With mBEEF, we obtain for V5Ru2Fe in I4/mmm, no. 139 (under uniaxial strain of +2% in the [001] direction) a density of states within about 0.2 eV of the Fermi level of 0.721 states/eV per atom.

Calculations on L12 niobium trialuminide with PBEsol+SOC yield a density of states within about 0.2 eV of the Fermi level of 0.549 states/eV per atom.

With r2SCAN, we obtain for Ba2CoPtN in P4/mmm (on the lattice of Ca2CoPtN) a density of states within about 0.2 eV of the Fermi level of 0.261 states/eV per atom, a spin polarisation near the Fermi level of -1.72 %, a shear modulus (Hill average) of 41.40 GPa, a Young's modulus (Hill average) of 116.2 GPa, an elastic constant C11 of 346.9 GPa and an elastic constant C12 of 103.9 GPa.

With LDA, we obtain for Ti4IrNi3 in R-3m, no. 166 (-0.8% (0001) biaxial strain) a density of states within about 0.2 eV of the Fermi level of 1.265 states/eV per atom.

With PBEsol, we obtain for GdZnSi in P-6m2 a density of states within about 0.2 eV of the Fermi level of 0.473 states/eV per atom, a mean Fermi velocity of 4.686 10⁵ m/s, a spin polarisation near the Fermi level of -21.23 %, a shear modulus (Hill average) of 69.85 GPa, a Young's modulus (Hill average) of 166.7 GPa and an elastic constant C11 of 209.9 GPa.

With r2SCAN, we obtain for CrMn2AlB4 in Pmmm, no. 47 a density of states within about 0.2 eV of the Fermi level of 0.478 states/eV per atom, a shear modulus (Hill average) of 195.8 GPa, a Young's modulus (Hill average) of 473.0 GPa, a Poisson's ratio (Hill average) of 0.208, a longitudinal speed of sound in a polycrystal of 9.558 km/s and a transverse speed of sound in a polycrystal of 5.803 km/s.

Calculations on rock-salt zinc(II) sulfide in Fm-3m, no. 225 with TPSS yield a density of states within about 0.2 eV of the Fermi level of 0.136 states/eV per atom.

Calculations on Nb2PtPd3 in Pmm2, no. 25 with vdW-DF-cx yield a density of states within about 0.2 eV of the Fermi level of 0.628 states/eV per atom.

With BEEF-vdW, we obtain for Ru7Co in R-3m, no. 166 a density of states within about 0.2 eV of the Fermi level of 1.595 states/eV per atom, a spin polarisation near the Fermi level of -11.14 % and a largest spin moment on one atom of 1.619 μB.

Calculations on Ti3Se4 in C2/m, no. 12 (under uniaxial strain of +0.75% in the [001] direction) with PBEsol yield a density of states within about 0.2 eV of the Fermi level of 0.827 states/eV per atom, a largest spin moment on one atom of 0.000 μB, an energy relative to the unstrained cell of 0.176 meV/atom and a uniaxial stress, positive in tension of 0.543 GPa.

With HSE06, we obtain for Cr3Co in Pm-3n (-0.8% uniaxial strain along [001]) a density of states within about 0.2 eV of the Fermi level of 0.407 states/eV per atom, a spin polarisation near the Fermi level of 43.25 % and a largest spin moment on one atom of 1.912 μB.

Calculations on Fe5Ga in P4/mmm, no. 123 with r2SCAN yield a density of states within about 0.2 eV of the Fermi level of 0.632 states/eV per atom, a spin polarisation near the Fermi level of -48.19 %, a shear modulus (Hill average) of 57.41 GPa, a Young's modulus (Hill average) of 153.6 GPa, an elastic constant C11 of 190.9 GPa and an elastic constant C12 of 153.8 GPa.

Calculations on PbGe9 in I-4m2, no. 119 with GFN1-xTB (tight binding) yield a density of states within about 0.2 eV of the Fermi level of 0.082 states/eV per atom.

Calculations on ZrPd2Cu in I4/mmm, no. 139 with PBEsol yield a density of states within about 0.2 eV of the Fermi level of 0.387 states/eV per atom and a mean Fermi velocity of 5.202 10⁵ m/s.

Calculations on NiCuAl2 in Imm2, no. 44 with PBEsol yield a density of states within about 0.2 eV of the Fermi level of 0.392 states/eV per atom and a mean Fermi velocity of 6.508 10⁵ m/s.

Calculations on Au2AgSn4 in R-3m (on the lattice of Pt2AgSn4) with AM05 yield a density of states within about 0.2 eV of the Fermi level of 0.386 states/eV per atom.